DFT results

compound; space group; system; theory; result
ScTi; P-3m1; 2 + 2 superlattice; r2SCAN; "density of electronic states g(E) within roughly 0.4 eV on either side of the Fermi level 1.066 states/eV per atom; spin polarization near the Fermi level -10.98 %; maximum local spin moment 0.394 μ_B"
HfRuN; P4/nmm; -; PBEsol; volume 12.3 Å³ per atom